{"formula": "Ca3CSe", "sg": "P-3m1", "xc": "DFT-r2SCAN", "remark": "the magnetic order is undecided", "largest atom-resolved magnetic moment [μ_B]": 0.14, "magnetisation μ0M [T]": 0.01, "absolute DOS spin polarization at EF [%]": 12}
{"formula": "Cu₂PtRuO₅", "sg": "P-1, triclinic", "xc": "DFT-r2SCAN", "remark": "the magnetic order is undecided", "largest atom-resolved magnetic moment [μ_B]": 0.82, "magnetisation μ0M [T]": 0.06, "absolute DOS spin polarization at EF [%]": 48}
{"formula": "Y₃Ni₆N", "sg": "P2₁/m, monoclinic", "xc": "DFT-r2SCAN", "remark": "the magnetic order is undecided", "largest atom-resolved magnetic moment [μ_B]": 0.49, "magnetisation μ0M [T]": 0.07, "absolute DOS spin polarization at EF [%]": 26, "E(lowest non-FM order) − E(FM) [meV per magnetic atom]": 0.0}
{"formula": "Hf₄Mo₅Mn₃", "sg": "P-6m2, hexagonal", "xc": "DFT-r2SCAN", "largest atom-resolved magnetic moment [μ_B]": 3.17, "magnetisation μ0M [T]": 0.00, "absolute DOS spin polarization at EF [%]": 0.00, "E(lowest non-FM order) − E(FM) [meV per magnetic atom]": -111.1}
{"formula": "Cu₂TaAl", "sg": "P3m1, trigonal", "xc": "DFT-r2SCAN", "largest atom-resolved magnetic moment [μ_B]": 0.34, "magnetisation μ0M [T]": 0.05, "absolute DOS spin polarization at EF [%]": 15, "E(lowest non-FM order) − E(FM) [meV per magnetic atom]": 4}
{"formula": "NiAuO₂(NO₃)", "sg": "P2₁/c, monoclinic", "xc": "r2SCAN+rVV10", "largest atom-resolved magnetic moment [μ_B]": 1.57, "magnetisation μ0M [T]": 0.00, "E(lowest non-FM order) − E(FM) [meV per magnetic atom]": -18}
{"formula": "VAl", "sg": "Cmmm", "xc": "DFT-r2SCAN", "largest atom-resolved magnetic moment [μ_B]": 1.55, "magnetisation μ0M [T]": 0.00, "absolute DOS spin polarization at EF [%]": 0.00, "E(lowest non-FM order) − E(FM) [meV per magnetic atom]": -58.3}
{"formula": "Mn₂PbAs₂", "sg": "I4/mmm, tetragonal", "xc": "DFT-r2SCAN", "largest atom-resolved magnetic moment [μ_B]": 3.86, "magnetisation μ0M [T]": 0.00, "absolute DOS spin polarization at EF [%]": 0.00, "E(lowest non-FM order) − E(FM) [meV per magnetic atom]": -295}
{"formula": "Cr2CuAs2", "sg": "P3m1", "xc": "r2SCAN+rVV10", "largest atom-resolved magnetic moment [μ_B]": 3.21, "magnetisation μ0M [T]": 0.01, "absolute DOS spin polarization at EF [%]": 5, "E(lowest non-FM order) − E(FM) [meV per magnetic atom]": -87}
{"formula": "Zr6MnTe2", "sg": "P-62m", "xc": "DFT-r2SCAN", "largest atom-resolved magnetic moment [μ_B]": 2.75, "magnetisation μ0M [T]": 0.14, "absolute DOS spin polarization at EF [%]": 10, "E(lowest non-FM order) − E(FM) [meV per magnetic atom]": 30}
{"formula": "Mg₃IrO₆", "sg": "Ia-3, cubic", "xc": "DFT-r2SCAN", "largest atom-resolved magnetic moment [μ_B]": 1.14, "magnetisation μ0M [T]": 0.00, "E(lowest non-FM order) − E(FM) [meV per magnetic atom]": -73}
{"formula": "Mn₄Ni₇Zn", "sg": "P4/mmm, tetragonal", "xc": "DFT-r2SCAN", "largest atom-resolved magnetic moment [μ_B]": 3.64, "magnetisation μ0M [T]": 0.49, "absolute DOS spin polarization at EF [%]": 37, "E(lowest non-FM order) − E(FM) [meV per magnetic atom]": -68}
{"formula": "Ni₁₆O₁₅(OH)₂", "sg": "P-3m1, trigonal", "xc": "r2SCAN+U+rVV10", "largest atom-resolved magnetic moment [μ_B]": 1.70, "magnetisation μ0M [T]": 0.08, "E(lowest non-FM order) − E(FM) [meV per magnetic atom]": -104}
{"formula": "Ti₄In₃B₂", "sg": "Pm, monoclinic", "xc": "DFT-r2SCAN", "largest atom-resolved magnetic moment [μ_B]": 1.04, "magnetisation μ0M [T]": 0.00, "absolute DOS spin polarization at EF [%]": 0.00}
{"formula": "TiAg₅Hg", "sg": "P4/mmm, tetragonal", "xc": "DFT-r2SCAN", "largest atom-resolved magnetic moment [μ_B]": 1.32, "magnetisation μ0M [T]": 0.00, "absolute DOS spin polarization at EF [%]": 0.00, "E(lowest non-FM order) − E(FM) [meV per magnetic atom]": -23}
{"formula": "Fe3H", "sg": "I4/mmm", "xc": "DFT-r2SCAN", "largest atom-resolved magnetic moment [μ_B]": 2.59, "magnetisation μ0M [T]": 2.42, "absolute DOS spin polarization at EF [%]": 34, "E(lowest non-FM order) − E(FM) [meV per magnetic atom]": 332}
{"formula": "Bi2Co2O5", "sg": "I-4", "xc": "r2SCAN+U+rVV10", "largest atom-resolved magnetic moment [μ_B]": 2.41, "magnetisation μ0M [T]": 0.00, "E(lowest non-FM order) − E(FM) [meV per magnetic atom]": -47}
{"formula": "ferrite (iron)", "xc": "DFT-r2SCAN", "largest atom-resolved magnetic moment [μ_B]": 2.81, "magnetisation μ0M [T]": 2.62, "absolute DOS spin polarization at EF [%]": 66, "E(lowest non-FM order) − E(FM) [meV per magnetic atom]": 365, "expt.": "ordered moment 2.2 μB (for Fe, polarized neutron diffraction), saturation magnetisation 2.15 T (α, 298 K)"}
{"formula": "Sc₂IrO₅", "sg": "P1, triclinic", "xc": "DFT-r2SCAN", "largest atom-resolved magnetic moment [μ_B]": 0.29, "magnetisation μ0M [T]": 0.00, "absolute DOS spin polarization at EF [%]": 0.00, "E(lowest non-FM order) − E(FM) [meV per magnetic atom]": -4}
{"formula": "BaMo₂O₆", "sg": "P-1, triclinic", "xc": "DFT-r2SCAN", "largest atom-resolved magnetic moment [μ_B]": 0.21, "magnetisation μ0M [T]": 0.00, "absolute DOS spin polarization at EF [%]": 0.00, "E(lowest non-FM order) − E(FM) [meV per magnetic atom]": -9}
{"formula": "Mo3PN4", "sg": "P3m1", "xc": "r2SCAN+rVV10", "remark": "the magnetic order is undecided", "largest atom-resolved magnetic moment [μ_B]": 0.36, "magnetisation μ0M [T]": 0.00, "absolute DOS spin polarization at EF [%]": 0.00}
{"formula": "BiCuMnGeO₆", "sg": "Pnma, orthorhombic", "xc": "r2SCAN+U", "largest atom-resolved magnetic moment [μ_B]": 3.31, "magnetisation μ0M [T]": 0.00, "E(lowest non-FM order) − E(FM) [meV per magnetic atom]": -19}
{"formula": "YCo", "sg": "I41/amd", "xc": "DFT-r2SCAN", "largest atom-resolved magnetic moment [μ_B]": 1.43, "magnetisation μ0M [T]": 0.00, "absolute DOS spin polarization at EF [%]": 0.00, "E(lowest non-FM order) − E(FM) [meV per magnetic atom]": -39, "expt.": "YCo (amorphous): saturation moment per atom 0.3 μB (film, 4.2 K)"}
{"formula": "MgVSi2O6", "sg": "C2/c", "xc": "r2SCAN+U", "largest atom-resolved magnetic moment [μ_B]": 2.28, "magnetisation μ0M [T]": 0.00, "E(lowest non-FM order) − E(FM) [meV per magnetic atom]": -3}
{"formula": "FeOsO₄", "sg": "Cmmm, orthorhombic", "xc": "DFT-r2SCAN", "largest atom-resolved magnetic moment [μ_B]": 3.71, "magnetisation μ0M [T]": 0.44, "E(lowest non-FM order) − E(FM) [meV per magnetic atom]": 32}
{"formula": "FeNi₃Al₂", "sg": "P-3m1, trigonal", "xc": "DFT-r2SCAN", "largest atom-resolved magnetic moment [μ_B]": 3.07, "magnetisation μ0M [T]": 0.00, "absolute DOS spin polarization at EF [%]": 0.00, "E(lowest non-FM order) − E(FM) [meV per magnetic atom]": -42}
{"formula": "Na₉ZnFe₁₀Se₁₂S₈", "sg": "I-4, tetragonal", "xc": "r2SCAN+rVV10", "largest atom-resolved magnetic moment [μ_B]": 3.44, "magnetisation μ0M [T]": 0.01}
{"formula": "Cu₂SiO₃(SeO₃)", "sg": "P-1, triclinic", "xc": "HSE06+D3", "largest atom-resolved magnetic moment [μ_B]": 0.72, "magnetisation μ0M [T]": 0.00, "E(lowest non-FM order) − E(FM) [meV per magnetic atom]": -19}
{"formula": "CoFeSc₂AlO₇", "sg": "P6₃mc, hexagonal", "xc": "r2SCAN+U", "largest atom-resolved magnetic moment [μ_B]": 3.78, "magnetisation μ0M [T]": 0.00, "E(lowest non-FM order) − E(FM) [meV per magnetic atom]": -135}
{"formula": "MgMn₂MoO₆", "sg": "R3, rhombohedral", "xc": "r2SCAN+U", "largest atom-resolved magnetic moment [μ_B]": 4.06, "E(lowest non-FM order) − E(FM) [meV per magnetic atom]": -31.9}
{"formula": "Fe₂B₇", "sg": "Pbam, orthorhombic", "xc": "DFT-r2SCAN", "remark": "the magnetic order is undecided", "largest atom-resolved magnetic moment [μ_B]": 1.25, "magnetisation μ0M [T]": 0.00, "absolute DOS spin polarization at EF [%]": 0.00, "E(lowest non-FM order) − E(FM) [meV per magnetic atom]": -27}
{"formula": "NbV₂Mn₆", "sg": "I4/mmm, tetragonal", "xc": "DFT-r2SCAN", "largest atom-resolved magnetic moment [μ_B]": 3.64, "magnetisation μ0M [T]": 0.00, "absolute DOS spin polarization at EF [%]": 0.00}